Simulation summary

formula	space group	system	theory	result
Ca2AgMg	Amm2	-	HSE06	DOS near EF (about ±0.2 eV) 0.603 states/eV per atom; average electron speed at the Fermi level 5.925 10⁵ m/s; isotropic shear modulus μ (Hill approximation) 9.28 GPa; modulus of elasticity (Hill average) 24.93 GPa; Poisson's ratio (Hill) 0.343; longitudinal sound speed in the polycrystalline material 3.672 km s⁻¹
HfTi2Au	No. 123	-	GGA-PBEsol	DOS near EF (about ±0.2 eV) 0.958 states/eV per atom; average electron speed at the Fermi level 2.333 10⁵ m/s; isotropic shear modulus μ (Hill approximation) 53.11 GPa; modulus of elasticity (Hill average) 140.5 GPa; C11 216.5 GPa; C12 70.17 GPa
CaHf2Pt2	No. 139	-	r²SCAN	DOS near EF (about ±0.2 eV) 0.478 states/eV per atom
TaTiSi2C4	No. 156	-	MS-PBEl	DOS near EF (about ±0.2 eV) 0.280 states/eV per atom
CrB-type TiB	-	-	HSE03	DOS near EF (about ±0.2 eV) 0.384 states/eV per atom; average electron speed at the Fermi level 5.128 10⁵ m/s
CaCuAgSi2	No. 119	-	r²SCAN	DOS near EF (about ±0.2 eV) 0.272 states/eV per atom; directionally averaged bare plasma frequency 5.556 eV; ωp (basal plane) 5.247 eV; Drude plasma frequency for light polarized along c 6.128 eV; directionally averaged resistivity–mean free path product 14.53 10⁻¹⁶ Ω m²; bulk resistivity × MFP, basal plane 16.36 10⁻¹⁶ Ω m²
AuZn	No. 141	-	LDA	DOS near EF (about ±0.2 eV) 0.166 states/eV per atom; average electron speed at the Fermi level 12.77 10⁵ m/s
Cu6InGa	P-6m2	-	SCAN+rVV10	DOS near EF (about ±0.2 eV) 0.293 states/eV per atom
AuZn3	No. 221	on the lattice of AuNi3	MS-PBEl	DOS near EF (about ±0.2 eV) 0.178 states/eV per atom; average electron speed at the Fermi level 14.95 10⁵ m/s
Hf4CuN2S	No. 187	-	r²SCAN	DOS near EF (about ±0.2 eV) 0.352 states/eV per atom
Cu3S2	No. 155	on the lattice of Pd3S2	r2SCAN-L	DOS near EF (about ±0.2 eV) 1.102 states/eV per atom
Hf3TaC4	No. 139	-	WC	DOS near EF (about ±0.2 eV) 0.203 states/eV per atom
MgCrCl6	No. 148	-	PBEsol+SOC	DOS near EF (about ±0.2 eV) 0.524 states/eV per atom; maximum local spin moment 2.196 μB; largest orbital moment magnitude on any atom 0.038 μB
CdSnS2	No. 123	-	HSEsol	DOS near EF (about ±0.2 eV) 0.139 states/eV per atom
HfPdAgAl	F-43m	at 20 GPa	GGA-PBEsol	DOS near EF (about ±0.2 eV) 0.356 states/eV per atom; average electron speed at the Fermi level 5.335 10⁵ m/s
WRuIr2	No. 63	-	optB88-vdW	DOS near EF (about ±0.2 eV) 0.420 states/eV per atom
La3SnO	Imm2	-	GGA-PBEsol	DOS near EF (about ±0.2 eV) 0.848 states/eV per atom; isotropic shear modulus μ (Hill approximation) 21.63 GPa; modulus of elasticity (Hill average) 57.43 GPa; directionally averaged bare plasma frequency 2.800 eV; directionally averaged resistivity–mean free path product 20.33 10⁻¹⁶ Ω m²; Poisson's ratio (Hill) 0.327
ScNbP2	No. 166	-	LDA	DOS near EF (about ±0.2 eV) 0.399 states/eV per atom; average electron speed at the Fermi level 4.630 10⁵ m/s
Y2Ni2GeSi	No. 187	-	WC	DOS near EF (about ±0.2 eV) 0.859 states/eV per atom
MnTeF	P3m1	on the lattice of MnSeF	LDA	DOS near EF (about ±0.2 eV) 0.388 states/eV per atom; average electron speed at the Fermi level 4.629 10⁵ m/s; spin polarisation near the Fermi level 44.37 %; maximum local spin moment 3.630 μB
TiCu2Ir	No. 99	on the lattice of TiCu2Al	MS2	DOS near EF (about ±0.2 eV) 0.727 states/eV per atom; average electron speed at the Fermi level 3.120 10⁵ m/s
NbNi5	No. 65	-	vdW-DF-cx	DOS near EF (about ±0.2 eV) 0.839 states/eV per atom
CaIr2As2	I4/mmm	on the lattice of SrIr2As2	AM05	DOS near EF (about ±0.2 eV) 0.412 states/eV per atom
Zr2CN	No. 194	-	AM05	DOS near EF (about ±0.2 eV) 0.371 states/eV per atom